First-principles data

r²SCAN+rVV10 gives Hf2CoIrBi2 in I-42d a m*$_{DOS}$,e of 0.16 m_e, a minimum directional electron effective mass of 0.19 m_e, a largest principal value of the conduction-band effective mass tensor of 0.19 m_e, an energy separation to the next conduction band at the CBM of 0.39 eV, a m*$_{DOS}$,h of 0.53 m_e and a smallest principal effective mass of holes of 0.41 m_e.

HSE gives Hg$_3$TeO$_6$ in Ia$\bar{3}$ a calculated smallest direct gap of 2.54 eV and a calculated band gap with SOC of 2.53 eV.